Calculated properties

FeNb2PtSn2 (space group I-42d) by LDA -> average volume per atom 18 Å3/atom
Ge2W (space group I4/mmm), Si_Ge, 1 of 18 replaced by r2SCAN+SOC (remark: doubtful: it includes the strain energy of another functional's geometry) -> energy of substitution -0.5 eV
B4Co4MgSc (space group P4/mmm) by rVV10 -> D(E) averaged from about 0.4 eV below to about 0.4 eV above EF 0.421 states/eV per atom
Ag5Au4 (space group I4/mmm) by PET-OMat-S (machine-learned potential) -> bulk elastic modulus 108 GPa